We ran r2SCAN+rVV10 on the point defect Vac_Hf^{×} in Al3Co2RhHf3 [P31m] (27-atom simulation cell, with respect to the elemental phases) (remark: doubtful: it includes the strain energy of another functional's geometry) and found that its formation energy E_f is 3.87 eV.
When the point defect Cd_In (7-fold site) in In4Pt3 [R-3m] (sublattice concentration 1/16) is calculated with r2SCAN+SOC (remark: doubtful: it includes the strain energy of another functional's geometry), the substitution energy is 0.46 eV.